tetragonal (P42/nmc) Hf0.5Zr0.5O2 with Sn on 6.25% of the cation sites and uncompensated vacancies on 3.12% of the O sites, stress-free, one quasi-random Hf15Zr15Sn2O62 cell by HSE06 (remark: the same calculation in r2SCAN+rVV10 missed its lab check; the tetragonal cell is distorted, and is tetragonal only on average) => mean static permittivity (at fixed strain) 34.8, lowest principal static permittivity (at fixed strain) 19.1, middle principal static permittivity (at fixed strain) 38.8, highest principal static permittivity (at fixed strain) 46.6
gas-phase dissociative ionization e⁻ + TaMe4 → TaMe3⁺ + CH3 + 2 e⁻ by r2SCAN-D4//ωB97X-D3(BJ) (remark: not checked against measurements; a structure keeps a stray imaginary mode) => thermochemical threshold energy at 0 K 8.95 eV